First-principles data

Formula	Symmetry	Functional	Remark	ΔEf [eV atom⁻¹]
rhombohedral ZrSn2S3Se3	No. 146	r2SCAN	doubtful: it includes the strain energy of another functional's geometry	-0.80
rhombohedral Pb5STe4	No. 160	r²SCAN+rVV10	-	-0.29
rhombohedral AgBC4P3N	No. 160	r2SCAN	-	0.76
tetragonal MgLaPd2Ga intermetallic	No. 119	LDA	-	-0.72
Ir3Ru	Imm2	SevenNet-0 (machine-learned potential)	-	-0.02
ScAg2Si2	I4/mmm	HSE06	-	-0.25
tetragonal MgTiPdIn intermetallic	No. 99	vdW-DF	-	-0.35
RbCdInCl6	P312	LDA	doubtful: it includes the strain energy of another functional's geometry	-1.49